Computed values

HSE06 (relaxed in HSE06) + transition-state theory with r2SCAN prefactors predicts that interstitial H in amorphous Sn-Zn oxide (Sn:Zn = 1:2) (154-atom sample no. 3) (remark: a learned potential made the glass; the activation energy is too high, to judge by measurements on In-Ga-Zn oxides) has a common logarithm of the defect's diffusion coefficient in cm² s⁻¹, charge state +1, 100 °C of -17.3, a common logarithm of the defect's diffusion coefficient in cm² s⁻¹, charge state +1, 200 °C of -13.9, a common logarithm of the defect's diffusion coefficient in cm² s⁻¹, charge state +1, 300 °C of -11.8 and a common logarithm of the defect's diffusion coefficient in cm² s⁻¹, charge state +1, 400 °C of -10.2.